Calculated properties

| formula | space group | case | functional | remark | result |
|---|---|---|---|---|---|
| Al<sub>2</sub>Zn<sub>3</sub>Se<sub>6</sub> | R3, No. 146 | In<sub>Zn</sub>, 16.7% In doping | r²SCAN | - | net spin magnetisation per cell 0.969 Bohr magnetons; largest single-site spin moment (m<sub>max</sub>) 0.229 Bohr magnetons |
| (010)-oriented Au<sub>6</sub>RhZr<sub>2</sub> surface | C2/m, No. 12 | 7.7 Å thick | r²SCAN | - | work function 4.5 eV |
| Sr2LuBiO6 | R-3 | W substituting for Bi, 1 in 4 | HSE | doubtful: it includes the strain energy of another functional's geometry | substitution energy -4.5 eV |
| Hf2Pd3In | P-3m1 | (10-10) surface, 8.0 Å film | HSE | - | work function 4.1 eV |
| AgAlSnSe4 | I-4 | I substituting for Se, 1 in 20 | r²SCAN+D3(BJ)-ATM | - | net spin magnetisation per cell 1 Bohr magnetons; largest single-site spin moment (m<sub>max</sub>) 0.193 Bohr magnetons |
| MoV<sub>5</sub> | P-3m1, No. 164 | Va<sub>Mo</sub><sup>0</sup>, 36-atom cell, V-rich growth conditions | GGA-PBEsol | - | formation enthalpy 3.1 eV |
| Ga<sub>3</sub>CrTi<sub>4</sub> | I4/mmm, No. 139 | Ta<sub>Ti</sub>, 1/16 substitution | r²SCAN | - | near-Fermi-level density of states (DOS, window half-width ≈ 0.4 eV) 0.639 states/eV per atom |
| (100)-oriented Al<sub>2</sub>IrTi surface | I-4m2, No. 119 | 9.7 Å thick | vdW-DF-cx | - | calculated band gap 0.0 eV |
| (100)-oriented SnCd<sub>2</sub>SiP<sub>4</sub> surface | I-4, No. 82 | 11.5 Å thick | GGA-PBEsol | - | surface formation energy 0.8 J/m² |
| Mg4SiGeO8 | Pmc21 | - | r²SCAN | - | electron effective mass m* 0.43 mₑ |
| (001)-oriented Sn<sub>3</sub>Au<sub>3</sub>K surface | Pmmn, No. 59 | 9.3 Å thick | r²SCAN | - | nearest-neighbor distance averaged over all atoms 2.895 angstrom; distance between the top and bottom atomic planes of the slab 7.451 angstrom; minimum interatomic distance 2.773 angstrom |
| Al<sub>3</sub>Co<sub>3</sub>Ta<sub>2</sub> | P-4m2, No. 115 | Pt<sub>Co</sub> (next to 4 Al, 4 Co and 4 Ta), 1/12 substitution | GGA-PBEsol | - | substitution energy -1.1 eV |